[DFT-PBEsol] monoclinic ordered Ge0.375Sn0.375Si0.25 (Cm): volume per atom = 26 Å³/atom
[LDA+U] KRbMnF5 (Pmmm): volume per atom = 16 Å³/atom